Simulation summary

PSeCl in P2_1/m by rev-vdW-DF2 -> m_e* 0.51 m_0
USb2 in P4/nmm by PBEsol -> density of states within about 0.4 eV of the Fermi energy 2.166 states/eV per atom, modulus of rigidity (Hill average) 36.72 GPa, Young's modulus E in the Hill approximation 96.23 GPa, C11 125.7 GPa, C12 98.94 GPa, C13 44.65 GPa